Computed values

Formula & Space group & Theory & Lowest optical phonon at the zone centre (negative if imaginary) [cm⁻¹] \\
\hline
GeS₂Sc₃ & P3̄m1 & PET-OMAD-S (machine-learned potential) & 136.9 \\